Computed values

r²SCAN+rVV10 with HSE06 band edges gives a PtS2/WS2 van der Waals heterostructure a conduction-band edge of PtS2 above that of WS2 of -0.454 eV.
r²SCAN+rVV10 with HSE06 band edges predicts that a WSeTe/PdS2 van der Waals heterostructure has a conduction-band edge of WSeTe above that of PdS2 of 0.756 eV.